Crystal; Case; Theory; Remark; Zn 2p3/2 core ionization energy (relative to the vacuum level of the surface with no adsorbate, calibrated using one experimental peak) [eV]
hydroxylated wz-ZnO(0001) (5.6 μ-OH nm⁻²); "Zn atom (in C2H5OZn; bonded to O, and to 2 O of the surface) of the adsorbed product of the step O-ZnEt* + H2O2 → O-Zn(OEt)* + H2O (earlier: ZnEt2 binds at O-H and loses Et as C2H6), adsorbed at a surface density of 0.92 × 10¹⁴ per cm²"; PBEsol ΔSCF on r2SCAN+rVV10 geometries; "its lab check passed, but had no case like this; the slab has an unscreened polarization field; the slab's own field lowers the top's lines by roughly 0.2 eV against the substrate's; its calibration, in a metal, may not carry over; the product may have lower forms"; 1024.46